## LiMgPtSn (space group F-43m, no. 216)
PET-OMAD-S (machine-learned potential) results
longitudinal speed of sound in a polycrystal: 4.052 km/s
transverse speed of sound in a polycrystal: 2.122 km/s
elastic Debye temperature: 277.6 K

## CaPd2Ge2 (space group I4/mmm)
DFT (PBEsol) results
remark: without LO-TO splitting
top optical phonon: 235 cm-1

## As$_2$BaCa$_2$ (space group P-3m1, no. 164)
PET-OMat-S (machine-learned potential) results
mean lattice thermal conductivity at 300 K: 2.386 W/(m K)
lattice thermal conductivity across the c axis at 300 K: 2.632 W/(m K)
lattice thermal conductivity along the c axis at 300 K: 1.893 W/(m K)
mean lattice thermal conductivity at 300 K with a single isotope of each element: 2.396 W/(m K)

## zinc-blende BP (space group F-43m)
r2SCAN meta-GGA results
mean electron mass: 0.31 m_e
experiment: electron mass = 0.67 m_e (zincblende, 300 K)